| Crystal | Space group | System | Method | Remark | Result |
|---|---|---|---|---|---|
| LaLiCdAs2 | P3m1 | +1.5% biaxial strain in the (0001) plane | HSE06 | - | cell parameter a 4.471 Å; cell length c 7.062 Å; crystallographic density Dx 5.544 g/cc; average distance from each atom to its closest neighbor 2.776 Å; shortest center-to-vertex distance in the Li coordination polyhedron 2.729 Å; maximum first-shell bond length around lithium 3.135 Å |
| Rb4CuAgP2 | Cm | - | revPBE0 | - | calculated VBM–CBM gap 2.58 eV |
| Sr2LaInTe4 | P2/m | - | PBEsol | without LO-TO splitting | highest Γ-point phonon frequency 145 cm^-1 |
| Sc6Bi2SbTe3 | C2/m | -4.5% biaxial strain in the (001) plane | PET-MAD-S 1.6 (machine-learned potential) | - | average volume per atom 24.9 Å3/atom |
| Nb3CN2 | Immm | - | PBEsol | - | average volume per atom 10.7 Å3/atom |
| YSc4Ir5 | P4/mmm | +0.8% biaxial strain in the (001) plane | PBEsol | - | average volume per atom 17.0 Å3/atom |
| In4NAsP2 | P3m1 | - | PET-OMat-S (machine-learned potential) | - | B0 61 GPa |
| Pb4CdS3Se2 | I4mm | - | HSE06 | - | calculated VBM–CBM gap 0.78 eV |